First-principles data

DD-PBE0 on HSE06 geometries gives the O self-interstitial (O_i) in A-lanthanum oxide (charge +1, spin 1/2, about Ci symmetry, nucleus: La with 7 O at 2.36 to 2.73 Å, 4.73 Å from the atom with the most spin, mean of 2 alike) (remark: this charge is never the stable one; the isotropic part lacks core polarization) a ¹³⁹La isotropic hyperfine coupling constant of 1.23 MHz and a ¹³⁹La dipolar hyperfine term A_dip (A∥ = A_iso + 2A_dip) of 0.87 MHz.